When Au3Si4P4H (R3m) is calculated with DFT (r2SCAN), the bulk modulus B0 is 66 GPa.

We ran hybrid DFT (HSE06) on trigonal Cu₃O₄P (P3̄m1, no. 164) and found that its calculated Eg^dir is 2.40 eV.